Within PBE0-D3(BJ)//ωB97X-D3(BJ), the electron-induced heterolytic cleavage AlBrI₂ → AlI₂⁺ + Br⁻ in the gas phase (remark: not checked against measurements) is found to have a minimum energy thermochemically required for the reaction at 0 K of 8.04 eV.
Within ωB97X-D3(BJ), gaseous InHCl2 (name: dichlorohydridoindium) is found to have a mode 1 harmonic frequency (6 modes sorted low to high) of 104 cm⁻¹, a mode 2 harmonic frequency (6 modes sorted low to high) of 376 cm⁻¹, a mode 3 harmonic frequency (6 modes sorted low to high) of 381 cm⁻¹, a mode 4 harmonic frequency (6 modes sorted low to high) of 393 cm⁻¹, a mode 5 harmonic frequency (6 modes sorted low to high) of 487 cm⁻¹ and a mode 6 harmonic frequency (6 modes sorted low to high) of 1952 cm⁻¹.